DFT results

| Formula | Symmetry | Theory | Remark | E_ads(C) − E_ads(O) (r2SCAN) [eV] |
|---|---|---|---|---|
| MoGaGe | P6122 | DFT (r2SCAN) | +2.86 eV on another face | 3.44 |